{"compound": "Ta4Mo3", "space_group": "R3m", "method": "BLYP", "density of states within about 0.4 eV of the Fermi level [states/eV per atom]": 0.797}
{"compound": "InCr3VTe8", "space_group": "R3m", "method": "DFT (PBEsol)", "density of states within about 0.4 eV of the Fermi level [states/eV per atom]": 0.372, "spin polarisation near the Fermi level [%]": 58.59, "largest spin moment on one atom [μB]": 2.922}
{"compound": "SrCaIr2Si2", "space_group": "#99", "system": "substitutional Ni on the Ir site (Ni_Ir), sublattice concentration 1/8", "method": "HISS", "density of states within about 0.4 eV of the Fermi level [states/eV per atom]": 0.344}
{"compound": "TiWB2", "space_group": "#38", "system": "neutral antisite Ti on the W sublattice (Ti_W), simulation box of 28 atoms", "method": "hybrid DFT (HSE06)", "density of states within about 0.4 eV of the Fermi level [states/eV per atom]": 0.172}
{"compound": "TiVO4", "space_group": "I41md", "system": "N substituting for O (next to 1 Ti and 2 V), 1 in 24", "method": "hybrid DFT (HSE06)", "density of states within about 0.4 eV of the Fermi level [states/eV per atom]": 0.000, "net spin moment of the cell [μB]": 5, "largest spin moment on one atom [μB]": 0.850}
{"compound": "LaPt2Zn4", "space_group": "#136", "method": "r²SCAN+SOC", "density of states within about 0.4 eV of the Fermi level [states/eV per atom]": 0.366}
{"compound": "Nb3MoNi2Cu2", "space_group": "#99", "method": "hybrid DFT (HSE06)", "density of states within about 0.4 eV of the Fermi level [states/eV per atom]": 0.649}
{"compound": "SrPdAg4", "space_group": "#216", "system": "substitutional La on the Sr site (La_Sr), sublattice concentration 1/4", "method": "rVV10", "remark": "doubtful: the average over energy may be far from the value at the Fermi level itself, and can even change the other way", "density of states within about 0.4 eV of the Fermi level [states/eV per atom]": 0.346}
{"compound": "LaSc2Ga2", "space_group": "#139", "system": "substitutional Zr on the Sc site (Zr_Sc), sublattice concentration 1/10", "method": "DFT (PBEsol)", "density of states within about 0.4 eV of the Fermi level [states/eV per atom]": 1.036}
{"compound": "Sc8FeRu3Pd4", "space_group": "#139", "method": "DFT (PBEsol)", "remark": "doubtful", "density of states within about 0.4 eV of the Fermi level [states/eV per atom]": 0.369}
{"compound": "TaMo2S3Se3", "space_group": "#8", "method": "r²SCAN+SOC", "density of states within about 0.4 eV of the Fermi level [states/eV per atom]": 0.335}
{"compound": "SrAg4In8", "space_group": "#12", "system": "neutral antisite In on the Ag sublattice (In_Ag), simulation box of 26 atoms", "method": "hybrid DFT (HSE06)", "density of states within about 0.4 eV of the Fermi level [states/eV per atom]": 0.298}
{"compound": "Ba3NiRu2Ir3As6", "space_group": "#22", "method": "hybrid DFT (HSE06)", "density of states within about 0.4 eV of the Fermi level [states/eV per atom]": 0.446}
{"compound": "RhAl2", "space_group": "P-62m", "system": "Pd substituting for Rh (site 1 of 2), 11.1% Pd", "method": "DFT (PBEsol)", "density of states within about 0.4 eV of the Fermi level [states/eV per atom]": 0.294}
{"compound": "Ti3MnFe2", "space_group": "P4/mmm", "system": "neutral Fe-on-Mn antisite, 24-atom cell", "method": "DFT (r2SCAN)", "density of states within about 0.4 eV of the Fermi level [states/eV per atom]": 0.409, "spin polarisation near the Fermi level [%]": -44.38, "net spin moment of the cell [μB]": 1.648, "largest spin moment on one atom [μB]": 1.555}
{"compound": "Ca2PtNi3", "space_group": "#166", "system": "substitutional Sr on the Ca site (Sr_Ca), sublattice concentration 1/8", "method": "hybrid DFT (HSE06)", "density of states within about 0.4 eV of the Fermi level [states/eV per atom]": 0.421}